{"compound": "CaMg2", "system": "(10-10) film, about 11 Å thick, with Sr for the outermost Ca", "method": "PBE", "remark": "doubtful", "electronic density of states near the Fermi level (within about 0.2 eV) [states/eV per atom]": 0.839}